Simulation summary

Calculations on Au at the Σ13 (510)[001] symmetric tilt grain boundary in bcc Mo (Mo substitutional site, 1.6 Å off the boundary plane, 1 solute/0.76 nm²) with r²SCAN (remark: this method missed its lab check) yield a segregation energy from a substitutional site in bulk Mo (negative if bound) of -0.49 eV.
Calculations on Zr at the Mo(110)/TiN(001) coincidence interface (solute at an Mo site, 3.2 Å from the interface plane, 0.84 nm² of interface per solute atom, matching 12:10 surface unit cells, rotated 26.2°, TiN at -1.9% and -4.1% strain) with r²SCAN (remark: not checked against measurements; an idealized interface, with no sites tried inside the TiN) yield a segregation energy from a substitutional site in bulk Mo (negative if bound) of -0.51 eV.